Computed values

With HSE06 on r²SCAN+rVV10 geometries, we obtain for a bilayer of WSSe (Se-W-S from the bottom) on WSSe (S-W-Se from the bottom) in AbA BcB stacking (under a vertical pressure of 4 GPa, sites lettered from the bottom, anions in capitals) (remark: not checked against measurements) a K-point splitting of the top two valence bands of 100 meV and a ⟨φ⟩_top − ⟨φ⟩_bottom (layer averages of the electrostatic potential at the atoms) of -72.3 mV.